Simulation summary

intermetallic Sc2ZrCo [P4/mmm, No. 123] | r2SCAN | minimum Sc–Co interatomic distance 2.73 Å | closest Zr–Zr contact distance 3.20 Å